Calculated properties

At the LAK on r2SCAN geometries level, an O atom (bonded to 1 In and 3 Zn; 3.07 Å from the defect) at an O vacancy holding one H (charge +1; as H on metal; the missing O was bonded to 1 In, 1 Ga and 2 Zn; nearest metals Zn at 2.1 Å, Ga at 2.1 Å, In at 2.1 Å, Zn at 2.3 Å and Zn at 3.3 Å) in InGaZnO4 in the amorphous state (remark: such values missed their lab check; a learned potential made the glass) shows a quadrupole coupling C_Q of ¹⁷O of 2.81 MHz.

At the r2SCAN ΔSCF on r2SCAN+rVV10 geometries level, an In atom (in CH3In; bonded to C, and to Ta of the surface) of reacted InMe3 (split into CH3In (on Ta) and 2 × CH3 (on Ta)) on clean, distorted cubic TaN(100) surface (adsorbed at an areal density of 0.65/nm²) (remark: not checked against measurements; the thin slab distorts; the surface is metastable, as it has a lower form; the slab is probably too thin, so it may be 0.4 eV off; other products may be lower) shows a core-level In 3d5/2 binding-energy shift (relative to In bonded to 3 C in gaseous InMe3, after adding the adsorbate-free surface's work function) of -2.08 eV, an initial-state part of the In 3d5/2 shift (relative to In bonded to 3 C in gaseous InMe3, after adding the adsorbate-free surface's work function) of 0.77 eV and a final-state (screening) part of the In 3d5/2 shift (relative to In bonded to 3 C in gaseous InMe3, after adding the adsorbate-free surface's work function) of -2.85 eV.

According to r2SCAN+rVV10, the band of the umbrella of CH3 bonded to Si (3 modes per cell) at the reacting site after the step Si-H* + SiMe3(NMe2) → Si-SiMe3* + HNMe2 on H-passivated Si(100)-2×1 surface made up of H–Si–Si–H dimers (simulation cell of 1.2 nm²) (remark: not checked against measurements; this method's intensities are noisy on Si and Ge, and weak ones by twofold or more; the product may have lower forms) has an infrared intensity (per cell, field normal to the surface) of 6.3 km/mol.

According to harmonic transition-state theory on r2SCAN+rVV10//rev-vdW-DF2, the surface reaction CH2CH* → CH2C* + H* on the Al-terminated γ-TiAl(110) surface (remark: the same calculation in rev-vdW-DF2 missed its lab check on barriers; the slab's lower magnetic state isn't used) has a log10 of the forward rate constant in s⁻¹ (200 °C) of 10.9, a log10 of the forward rate constant in s⁻¹ (300 °C) of 11.3, a log10 of the forward rate constant in s⁻¹ (400 °C) of 11.6 and a log10 of the backward rate constant in s⁻¹ (300 °C, per site at unit coverages) of 5.7.

According to optB88-vdW on rev-vdW-DF2 geometries, an ordered monolayer of the thiol C11H24OS (R-SH → RS* + H*, R = 11-hydroxyundecyl, H* on a surface anion) on bare monoclinic WO3(001) (remark: this kind of calculation missed its lab check; at one density or more, protons moved, so the layer isn't quite the equation's product) has a packing density with the lowest energy per molecule (out of 1.84 and 3.69) of 3.69 molecules/nm².

At the rev-vdW-DF2 level, the transition state for diffusion of H into the Si-terminated C54-TiSi2(111) surface (axes a < b < c, the most weakly bound atom of an adsorbed layer of 10.3 H atoms/nm² (7 per cell), with the others left on the surface, between its most stable site up to 2.15 Å deep and that 2.15 to 4.3 Å deep) (remark: the clean surface is partly reconstructed; the layer reconstructs the surface, and other reconstructions may be lower) shows a largest displacement of a host atom (in the cell, from all its H atoms together) of 1.15 Å and a strain energy of the host lattice (in the cell, from all its H atoms together) of 1.48 eV.

At the r2SCAN+rVV10 level, the reaction O-H* + MoOCl4 → O-MoOCl3* + HCl at a full inhibitor layer of butylphosphonic acid (bound by BuPO3H2 + OH* → PC4H10O3* + H2O; 5.4 per nm²), less one molecule per cell, on a-Al2O3 (7.2 OH/nm²) (supercell area of 1.11 nm²) (remark: not checked against measurements; one patch of a glass that a learned potential made; the reference layer relaxed to a lower form; the slab has a lower form) shows a reaction energy (from the separated reactants to the separated products) of 0.13 eV.

According to r2SCAN + a Boltzmann size-effect model, PtCu3 (Pm-3m) ((110) top surface, current in that plane and perpendicular to [001], single crystal with fully diffuse surfaces) (remark: not checked against measurements; its bulk resistivity comes from a calculation that missed its lab check) has a square-wire resistivity at 295 K (5 nm wide) of 21.9 μΩ cm, a square-wire resistivity at 295 K (10 nm wide) of 12.5 μΩ cm and a square-wire resistivity at 295 K (20 nm wide) of 7.79 μΩ cm.

According to harmonic transition-state theory on optB88-vdW//rev-vdW-DF2, PF* → F* + P* on Ni-terminated δ-Ni2Si(100) (b < a < c setting) (remark: the same calculation in rev-vdW-DF2 missed its lab check on barriers; the surface itself rearranges) has a log10 of the backward rate constant in s⁻¹ (300 °C, per site at unit coverages) of 1.7.

At the r2SCAN+rVV10 level, tetragonal (P42/nmc) ZrO2 with Y on 12.5% of the cation sites and Mo on 6.25% of the cation sites (stress-free, one quasi-random Zr26Y4Mo2O64 cell) shows an effective coordination number of O of 3.2 and a mean bond length of O of 2.126 Å.

At the scalar-relativistic LDA level, an isolated neutral Cr–W atom pair (lowest-lying state found, classical elastic scattering, repulsive part of the interaction, vs. relative kinetic energy) (remark: not checked against measurements) shows a momentum-transfer cross section (at 100 eV) of 3.74 Å², a momentum-transfer cross section (at 300 eV) of 2.54 Å², a momentum-transfer cross section (at 1000 eV) of 1.50 Å² and a momentum-transfer cross section (at 3000 eV) of 0.824 Å².

According to r2SCAN meta-GGA, a defect pair of an arsenic vacancy and substitutional nitrogen on the arsenic site in zinc-blende gallium arsenide (q = -1) (remark: such values missed their lab check, which had only other elements; one k-point can split like atoms by about 0.3 eV) has an initial-state Ga 2p binding-energy shift from the perfect crystal (one atom 4.0 Å from the defect's centre) of 0.11 eV, an initial-state Ga 2p binding-energy shift from the perfect crystal (one atom 4.2 Å from the defect's centre) of -0.32 eV, an initial-state Ga 2p binding-energy shift from the perfect crystal (one atom 4.3 Å from the defect's centre) of -0.42 eV, an initial-state Ga 2p binding-energy shift from the perfect crystal (one atom 6.0 Å from the defect's centre) of -0.37 eV and an initial-state Ga 2p binding-energy shift from the perfect crystal (one atom 6.6 Å from the defect's centre) of -0.37 eV.

At the ωB97M-V//ωB97X-D3(BJ) level, the gas-phase dissociative ionization e⁻ + Si(OMe)3(StBu) → Si(OMe)3⁺ + StBu + 2 e⁻ (remark: not checked against measurements) shows a thermochemical threshold energy at 0 K of 10.11 eV.

At the r2SCAN+rVV10 level, the reaction [C2H5O]* + MoOCl4 → Cl* + [C2H5O]MoOCl3 at a full inhibitor layer of ethanol (bound by EtOH → C2H5O* + ½ H2; 6.7 per nm²) on bare TiN(100) (1.78 nm² cell) (remark: not checked against measurements) shows a reaction energy (from the separated reactants to the separated products) of -0.51 eV.

At the rev-vdW-DF2 level, the acetylacetonate-loss step Al(C5H7O2)Cl2* → AlCl2* + C5H7O2* on CoAl(110) (mixed Al/Co termination) (acac: acetylacetonate) (remark: this method puts whole depositions too far uphill) shows a reaction energy (each species adsorbed separately) of 0.67 eV.

At the HSE06 hybrid DFT level, a defect pair of substitutional nitrogen on the oxygen site and substitutional fluorine on the oxygen site in cubic yttrium oxide (Ia-3, #206) (lowest formation energy configuration for each q) (remark: the supercell may bias an open shell's anisotropy; not checked against measurements) shows a change in formation energy at a hydrostatic volume change of -1.5% (charge +1, Fermi level at the valence band top) of 57 meV, a change in formation energy at a hydrostatic volume change of +1.5% (charge +1, Fermi level at the valence band top) of -58 meV, a change in formation energy at -2% biaxial strain in the (001) plane in the most favourable orientation (charge +1, Fermi level at the valence band top) of 48 meV, a change in formation energy at +2% biaxial strain in the (001) plane in the most favourable orientation (charge +1, Fermi level at the valence band top) of -75 meV, a change in formation energy at -1% strain under uniaxial stress along [110] in the most favourable orientation (charge +1, Fermi level at the valence band top) of 4 meV and a change in formation energy at +1% strain under uniaxial stress along [110] in the most favourable orientation (charge +1, Fermi level at the valence band top) of -31 meV.

At the harmonic transition-state theory on optB88-vdW//rev-vdW-DF2 level, the conversion of adsorbed Mo(NH3)I4 to adsorbed Mo(NH2)(HI)I3 on Mo/N-terminated β-Mo2N(001) (remark: the same calculation in rev-vdW-DF2 missed its lab check on barriers; the program warned about an electronic state; close to its periodic image, so may depend on the cell's size; only an estimate, as no saddle converged; a reactant or product has no intact minimum) shows a log10 of the backward rate constant in s⁻¹ (300 °C) of -2.9.

According to r2SCAN+rVV10//rev-vdW-DF2, the reaction SiH3* → SiH2* + H* on Ru(10-11) (remark: the same calculation in rev-vdW-DF2 missed its lab check) has an activation barrier from the adsorbed reactant of 0.06 eV.

At the HSE06 hybrid DFT level, a defect pair of interstitial hydrogen and interstitial hydrogen in periclase (magnesium oxide) (lowest formation energy configuration for each q) (remark: not checked against measurements) shows a lowest principal value of the elastic dipole (positive if it expands the crystal) (charge 0) of 11.4 eV, a middle principal value of the elastic dipole (positive if it expands the crystal) (charge 0) of 11.4 eV and a highest principal value of the elastic dipole (positive if it expands the crystal) (charge 0) of 18.9 eV.

According to HSE06 on r2SCAN geometries, a Zn atom (bonded to 4 O; 2.68 Å from the defect) at interstitial H (charge -1; as H on metal; nearest metals In at 1.8 Å, Ga at 2.6 Å, Zn at 2.7 Å, Zn at 2.7 Å and In at 2.7 Å) in amorphous InGaZnO_x (In/Ga/Zn molar ratio 2/1/1) (remark: such values missed their lab check; a learned potential made the glass; usually not the lowest form at this charge; includes a lasting rearrangement of the glass) has a quadrupole coupling C_Q of ⁶⁷Zn of 21.0 MHz.

At the optB88-vdW//rev-vdW-DF2 level, atomic hydrogen adsorbed on rhodium (111) with CH3C preadsorbed at 4.0 per nm² (A = 1.01 nm²) (remark: the same calculation in rev-vdW-DF2 missed its lab check on clean surfaces) shows a formation energy (against H2(g)) of -0.49 eV and a change in adsorption energy from the clean surface (positive if weaker) of -0.03 eV.

According to ωB97X-D3(BJ), gaseous GeHI⁺ (doublet, cation of: iodogermylene) has a zero-point energy of 0.176 eV.

At the ωB97M-V/SMD//B3LYP-D4 level, Si–N bond cleavage in Si(CH3)2(NH2)-NHSiH3 (a cluster model of SiCN) by H3PO4 in aqueous solution (microsolvated by 3 extra waters, 1 mol/L etchant, associative route) (remark: this method missed its lab check) shows a Gibbs energy of the reactant complex relative to the separated reactants (25 °C) of -15.9 kJ/mol, a Gibbs energy of the first transition state relative to the separated reactants (Si-O forms, 25 °C) of 12.4 kJ/mol, a Gibbs energy of the first intermediate relative to the separated reactants (adduct, 25 °C) of -13.2 kJ/mol, a Gibbs energy of the second transition state relative to the separated reactants (H transfer, 25 °C) of 0.4 kJ/mol, a Gibbs energy of the second intermediate relative to the separated reactants (adduct, 25 °C) of -36.9 kJ/mol and a Gibbs energy of the third transition state relative to the separated reactants (Si-N breaks, 25 °C) of -26.9 kJ/mol.

At the r2SCAN+rVV10 level, the reaction Si-O + NH3 → Si-NH2 + H-O of one molecule with one Si-O bond in amorphous porous organosilicate (SiCOH) with a 2:3 molar ratio of methyl groups to silicon (Si27C18O45H54 structural model) (at the TS for cleavage of one typical Si–O bond (length 1.63 Å, Si–O–Si angle 137°, Si center bound to 4 O, departing O to 2 Si)) (remark: the glass is a bond-switching model) shows a distance from the attacked Si to the leaving O of 2.52 Å, a distance from the attacked Si to the molecule's N of 1.84 Å, a distance from the molecule's N to the transferred H of 1.04 Å and a distance from the leaving O to the transferred H of 1.86 Å.